DFT-PBEsol gives In4GaAsSb4 (No. 44) (biaxially strained by +1.6% in the (001) plane, cell otherwise fixed) (remark: doubtful) an energy relative to the unstrained cell of 4.930 meV/atom.
MS-B86bl predicts that Ni3Cu (Pmmn) has a net moment of 0.44 μB per atom.
DFT-PBEsol gives BaTaRhO6 (No. 149) an energy of formation of -2.12 eV per atom.
DFT-r2SCAN gives Ni5Au2Sb (No. 139) a density of 12.65 g/cm³, a mean distance to the nearest neighbour of 2.567 Å, a lattice constant a of 3.921 Å, a lattice constant c of 13.82 Å and a mean distance from the Au site to its 12 nearest neighbours of 2.715 Å.
DFT-r2SCAN gives stannite-type Cu2HgSnS4 (biaxially strained by -3% in the (001) plane, cell otherwise fixed) a mean distance to the nearest neighbour of 2.307 Å, a shortest distance from Sn to its first shell of neighbours of 2.408 Å and a longest distance from Sn to its first shell of neighbours of 2.408 Å.
r²SCAN+D3(BJ) predicts that NbW3S4Se4 (P-6m2) has a volume of 19.5 Å³ per atom.
DFT-PBEsol gives calcium astatide (CaAt2) (No. 164) (biaxial ε∥ = +1%, (0001) plane) a calculated band gap of 2.82 eV.
EAM (force field) predicts that FeCu3Ni3 (R3m) has a shear modulus (Hill average) of 62.12 GPa, a Young's modulus (Hill average) of 162.5 GPa, an elastic constant C11 of 256.0 GPa, an elastic constant C12 of 98.89 GPa, an elastic constant C13 of 72.46 GPa and an elastic constant C33 of 270.0 GPa.
DFT-HSE06 predicts that Ca5Cd (No. 12) (remark: doubtful: it relaxed to a cell whose proportions differ from the given one's by over 8%) has an energy of formation of -0.09 eV per atom.
MACE-MPA-0 (machine-learned potential) gives Ni7Ge2Si2 (P3m1) a lowest optical phonon at the zone centre (negative if imaginary) of 52.14 cm⁻¹.
DFT-PBEsol predicts that Y2MnPt9 (No. 139) (remark: not the ground state) has a density of states within about 0.4 eV of the Fermi level of 0.770 states/eV per atom, a spin polarisation near the Fermi level of 17.65 % and a largest spin moment on one atom of 3.895 μB.
LAK gives Ba2ZnUO6 (Fm-3m) (remark: doubtful) a hole mass (harmonic mean over directions) of 1.341 m_e.
DFT-PBEsol gives BeZn2Se2Te (No. 156) an energy of formation of -0.55 eV per atom.
HLE17 predicts that chromium selenide bromide (CrSeBr) (No. 12) (constrained to the CrTeBr lattice) has a net moment of 1.00 μB per atom.
DFT-HSE06 predicts that Mg2Be2Zn3S7 (No. 8) has a calculated band gap of 4.16 eV.
r²SCAN+D3(BJ)-ATM predicts that AuBiTe (C2/c) (+0.8% biaxial strain in the (001) plane) has a volume of 29.1 Å³ per atom.
DFT-HSE06 predicts that Ba3NiO4 (No. 167) (biaxial ε∥ = -0.5%, (0001) plane) has a net moment of 0.25 μB per atom.
PET-OMat-S (machine-learned potential) gives Co4PtNi (No. 187) an energy of formation of 0.02 eV per atom.
HSEsol predicts that Sm2Ir3PdSi4 (No. 115) has a calculated band gap of 0.00 eV.
DFT-PBEsol gives Au4CuAg4 (No. 121) a density of states within about 0.2 eV of the Fermi level of 0.273 states/eV per atom.
DFT (LDA) gives HfGeSi2O8 (No. 119) (remark: doubtful: it includes the strain energy of another functional's geometry) an energy of formation of -2.82 eV per atom.
r²SCAN+D3(BJ) gives C6H4BrNO (No. 4) a lowest optical phonon at the zone centre (negative if imaginary) of 31.44 cm⁻¹.
DFT-PBEsol gives HfFe2 (No. 227) (constrained to the HfMo2 lattice) a density of states within about 0.2 eV of the Fermi level of 0.590 states/eV per atom, a spin polarisation near the Fermi level of -16.35 % and a largest spin moment on one atom of 2.358 μB.
rVV10 gives Pb2SSe (No. 160) (remark: without LO-TO splitting) a top optical phonon of 192 cm⁻¹.